First-principles data

GaAlN₂ (gallium aluminum nitride) (P3m1) by derived from first-order quasi-harmonic phonons in HSE06 (with r2SCAN's k-mesh correction) => HSE06 mismatch in average coefficient of linear thermal expansion at 300 K against a target of 17 × 10⁻⁶/K 13.75 ppm/K
CaLa2TiO6 (P21/c) by derived from first-order quasi-harmonic phonons in HSE06 (with r2SCAN's k-mesh correction) => HSE06 mismatch in average coefficient of linear thermal expansion at 300 K against a target of 17 × 10⁻⁶/K 7.93 ppm/K
InAl2N3 (Cmc21) by derived from first-order quasi-harmonic phonons in HSE06 (with r2SCAN's k-mesh correction) => HSE06 mismatch in average coefficient of linear thermal expansion at 300 K against a target of 17 × 10⁻⁶/K 13.66 ppm/K